When AuAsTe (space group P2₁/c) is calculated with TM, the D(E) averaged from about 0.4 eV below to about 0.4 eV above E_F is 0.254 states/eV per atom.
When a nanosheet of Ga₆Te₄SeS (space group Cm) (1 layer) is calculated with N12, the average electron effective mass is 0.38 m0.